Compound  Symmetry  System  Functional  Surface energy γ [J m⁻²]
hexagonal CaEu(11-20) slab  P-6m2  film 11.7 angstroms in thickness  PBE  0.5